Calculated properties

When a freestanding Hf₀.₅Zr₀.₅O₂ membrane with (100) faces and 8 cation layers, derived from the tetragonal P42/nmc polymorph (clean film at a biaxial strain of +1.5%, Hf planes alternating with Zr planes, indexed to a 3.6 × 3.6 × 5.2 Å bulk cell) is calculated with HSE06 on r2SCAN+rVV10 geometries (remark: not checked against measurements; the film left that phase as it relaxed, and what it became depends on the search; the k-mesh can miss a band edge), the ionization energy averaged over both surfaces is 6.77 eV, the average electron affinity (EA) of the top and bottom surfaces is 1.55 eV and the calculated E_g (counting any surface states) is 5.22 eV.
When a free-standing (101)-cut membrane of rutile-structured TiO₂ (P42/mnm) comprising 6 cationic layers (clean slab with optimized in-plane lattice vectors, areas as cleaved) is calculated with r2SCAN+rVV10 (remark: the same calculation in HSE06 missed its lab check; the k-mesh can miss a band edge), the ionisation potential from the bulk valence band maximum averaged over the two faces is 6.89 eV.
When a free-standing HfO₂ slab (parent phase: antipolar orthorhombic Pbca, orientation: (010), cation layers: 5) (indexed with a = 10.0 Å, b = 5.2 Å, c = 5.0 Å, no adsorbates) is calculated with r2SCAN+rVV10 (remark: the same calculation in HSE06 missed its lab check; the k-mesh can miss a band edge), the ionisation potential from the bulk valence band maximum averaged over the two faces is 9.29 eV.
When a freestanding HfO₂ membrane with (101) faces and 6 cation layers, derived from the tetragonal P42/nmc polymorph (bare slab with 1 Be replacing Hf in the second cation layer and 1 oxygen vacancy per 45 Å² in-plane cell, indices in the 3.6 × 3.6 × 5.2 Å basis) is calculated with one-shot HSE06 on r2SCAN+rVV10 orbitals and geometries (remark: not checked against measurements; the doped film is only metastable; the k-mesh can miss a band edge), the IE (dopant-side face) is 7.05 eV, the ionization energy at the surface far from the dopants is 7.91 eV, the electron affinity (E_vac − E_C), near-dopant face is 1.56 eV, the electron affinity of the far surface is 2.41 eV and the calculated E_g (counting any surface states) is 5.50 eV.
We ran r2SCAN+rVV10 on a free-standing cubic (P4̄3m) ZrO₂(111) slab with 5 cation layers (45 Å² surface cell, 4 H₂O added to each of the top and bottom faces) (remark: not checked against measurements; the film left that phase as it relaxed, and what it became depends on the search; some molecules are loosely bound and turn easily; sensitive to the arrangement of H; the k-mesh can miss a band edge) and found that its ionization energy of the surface with the higher vacuum level is 6.10 eV, its IP (surface with the lower vacuum level) is 5.57 eV, its electron affinity (EA) at the higher-vacuum-level face is 1.66 eV, its E_EA on the low-vacuum-level side of the slab is 1.12 eV and its calculated E_g (counting any surface states) is 4.44 eV.
We ran one-shot HSE06 on r2SCAN+rVV10 orbitals and geometries on a free-standing (001) film of 6 cation layers cut from polar orthorhombic (Pca21) Hf0.5Zr0.5O2 (polar axis c, Hf and Zr in alternate planes, 1×2 cell, with 2 × (OH⁻ added on the positive face and H⁺ added on the negative face), doped with 1 Ge for Hf per 53 Å² cell, dopants in the outermost cation layer at the polarization's positive face) (remark: not checked against measurements; sensitive to the arrangement of H; the k-mesh can miss a band edge) and found that its ionization potential of the positively poled surface is 7.61 eV, its ionization energy (IE) at the face with negative polarization charge is 6.70 eV, its electron affinity E_vac − E_C on the side with positive bound polarization charge is 2.30 eV, its electron affinity of the negative polar surface is 1.39 eV and its calculated E_g (counting any surface states) is 5.31 eV.
We ran one-shot HSE06 on r2SCAN+rVV10 orbitals and geometries on a vacuum-separated HfO₂ (1̄11) slab containing 6 cation layers and constructed from the monoclinic structure (space group P21/c) (clean film with 2 La on the Hf sublattice and 1 O vacancy per cell (A = 44 Å²), La in the second-outermost cation layer) (remark: not checked against measurements; the k-mesh can miss a band edge) and found that its IE (dopant-side face) is 6.76 eV, its ionization energy at the surface far from the dopants is 7.59 eV, its electron affinity (E_vac − E_C), near-dopant face is 2.46 eV, its electron affinity of the far surface is 3.29 eV and its calculated E_g (counting any surface states) is 4.30 eV.
We ran one-shot HSE06 on r2SCAN+rVV10 orbitals and geometries on a free-standing β-Ga₂O₃ (2̄01) slab (C2/m phase) with 6 cation layers (Miller indices referred to a 12.2 × 3.0 × 5.8 Å cell, under -2% biaxial strain, clean surfaces) (remark: this method missed its lab check; the k-mesh can miss a band edge) and found that its ionisation potential from the bulk valence band maximum averaged over the two faces is 9.22 eV.
When a free-standing (10-11) film of 4 cation layers cut from hexagonal (P-3m1) La2O3 (indexed on a 3.9 × 3.9 × 6.1 Å cell, bare) is calculated with HSE06 on r2SCAN+rVV10 geometries (remark: not checked against measurements; the k-mesh can miss a band edge), the ionization energy averaged over both surfaces is 2.83 eV, the average electron affinity (EA) of the top and bottom surfaces is 0.83 eV and the calculated E_g (counting any surface states) is 1.99 eV.